First-principles data

Crystal & System & Method & Remark & ¹⁷O quadrupolar coupling constant C_Q [MHz] \\
\hline
amorphous InGaZnO$_{4}$ cooled from the melt at 270 K/ps & O atom (bonded to 1 In and 3 Zn; to 1 In, 1 Ga and 2 Zn without the defect; 2.25 Å from the defect) at an O vacancy (charge +2; the missing O was bonded to 1 In, 1 Ga and 2 Zn; nearest metals Zn at 1.6 Å, In at 2.3 Å, Zn at 2.3 Å, Ga at 2.7 Å and In at 3.4 Å) & LAK on r2SCAN geometries & such values missed their lab check; a learned potential made the glass & 1.93 \\